Calculated properties

crystal; symmetry; method; result; measured
cubic iron(III) fluoride; Pm-3m, cubic; r2SCAN+U; "D_calc 3.27 g/cc; energy relative to the most stable decomposition products 9 meV per atom"; FeF3 (hexagonal): density 3.52 g/cm³
actinium bromide; P6_3/m, hexagonal; r2SCAN+rVV10; "D_calc 5.82 g/cc; energy relative to the most stable decomposition products -432 meV per atom; energy of cohesion 4.46 eV per atom"; density 5.85 g/cm³ (printed as specific gravity)
FeCo2Ni; Pm-3m; DFT-r2SCAN; "D_calc 8.68 g/cc; energy relative to the most stable decomposition products 92 meV per atom; energy of cohesion 4.72 eV per atom; DOS at the Fermi level 0.72 per eV per atom"; -
LaAgAs2; P4/nmm; DFT-PBEsol; "D_calc 7.58 g/cc; DOS at the Fermi level 0.23 per eV per atom"; -
Ca4CoO5; R-3m; r2SCAN+U; "D_calc 3.87 g/cc; energy relative to the most stable decomposition products 34 meV per atom"; -
bismuth tungstate; Aea2, orthorhombic; r2SCAN+rVV10; "D_calc 9.45 g/cc; energy relative to the most stable decomposition products -49 meV per atom; energy of cohesion 5.30 eV per atom"; Bi2WO6 (Pca21): density 9.5 g/cm³
Be3FeMn2; R-3m, rhombohedral; DFT-r2SCAN; "D_calc 5.30 g/cc; energy relative to the most stable decomposition products 52 meV per atom; energy of cohesion 3.88 eV per atom; DOS at the Fermi level 0.42 per eV per atom"; -
VPt3O8; C2/m, monoclinic; DFT-r2SCAN; "D_calc 10.02 g/cc; energy relative to the most stable decomposition products 12 meV per atom; energy of cohesion 4.85 eV per atom"; -